DFT results

Compound & System & Theory & Remark & Result \\
\hline
α-cristobalite SiO2(101) with 4.9 single silanols per nm² & C atom (in C9H24HfN3O3; bonded to 3 H and N; one of 3 alike) of the adsorbed product of the step O-Hf(NEtMe)3* + O3 → O-Hf(NEtMe)2(NMeCHMe-OOOH)* (earlier: Hf(NEtMe)4 binds at O-H and loses NEtMe as HNEtMe), coverage 0.61 per nm² & r²SCAN ΔSCF on r²SCAN+rVV10 geometries & not checked against measurements; the product may have lower forms & carbon 1s core-electron binding-energy shift relative to C bonded to 3 H and N in gaseous Hf(NEtMe)4, averaged over 4 such atoms 0.01 eV; ΔEIS(C 1s) relative to C bonded to 3 H and N in gaseous Hf(NEtMe)4, averaged over 4 such atoms 0.44 eV; final-state relaxation contribution to the C 1s BE shift with respect to C bonded to 3 H and N in the gas-phase tetrakis(ethylmethylamido)hafnium molecule, averaged over 4 such atoms -0.43 eV \\
OH-terminated m-HfO2(-111) (terminal OH: 2.3 nm⁻², bridging OH: 2.3 nm⁻²) & C atom (in C8H19HfO3; bonded to 3 H and C; one of 6 alike) of the adsorbed product of the step O-Hf(OtBu)3* + H2O → O-Hf(OH)(OtBu)2* + tBuOH (earlier: Hf(OtBu)4 binds at O-H and loses OtBu as tBuOH), coverage 0.76 × 10¹⁴ cm⁻² & PBEsol ΔSCF on r²SCAN+rVV10 geometries & not checked against measurements; the product may have lower forms & core-level C 1s binding-energy shift (relative to C bonded to 3 H and C in gaseous Hf(OtBu)4) 0.25 eV \\